First-principles data

Task: estimate the r²SCAN+rVV10 result for an isolated Mn adatom on single-layer WSe2 (remark: this method missed its lab check on barriers).
Answer: hopping diffusion barrier in the easiest direction 0.130 eV

Q: What does ωB97M-V/SMD//B3LYP-D4 give for the first transition state in the aqueous oxidation of the Si-Si bond of SiH2-SiH2 in the ring SiH2(SiH2)3 (a cluster model of amorphous silicon) by HO2⁻ (3 further explicit waters, etchant at 1 mol/L, multistep oxidation; at this point: Si-O forms)?
A: The Si-Si Wiberg bond order (bond to the leaving group) is 0.96, the intrinsic atomic orbital charge on the central Si is 0.19 e and the intrinsic atomic orbital charge on the leaving Si is 0.33 e.

Q: What does HSE06 give for a nearest-neighbor V(O)–P(Si) pair in α-quartz SiO2 in #154 (lowest-energy configuration for each charge state) (remark: not checked against measurements)?
A: The relaxation volume (charge 0) is -7.9 Å³.

Task: estimate the scalar-relativistic MP2 result for the isolated neutral Al–Tc diatomic system (lowest-energy electronic solution found, head-on encounter, energy as E_CM) (remark: not checked against measurements).
Answer: distance of closest approach (at 1 eV) 1.783 Å, distance of closest approach (at 3 eV) 1.675 Å, distance of closest approach (at 30 eV) 1.262 Å, distance of closest approach (at 100 eV) 0.995 Å, distance of closest approach (at 300 eV) 0.747 Å and distance of closest approach (at 1000 eV) 0.512 Å